{"compound": "a free-standing (101) film of 3 cation layers cut from rutile (P42/mnm) SnO2", "system": "bare", "method": "r2SCAN+rVV10", "remark": "not checked against measurements", "surface stress along the cell's 4.75 Å edge (positive if tensile) [N/m]": 2.82, "surface stress perpendicular to the cell's 4.75 Å edge (positive if tensile) [N/m]": 3.15, "magnitude of the shear surface stress along the cell's 4.75 Å edge [N/m]": 0.00}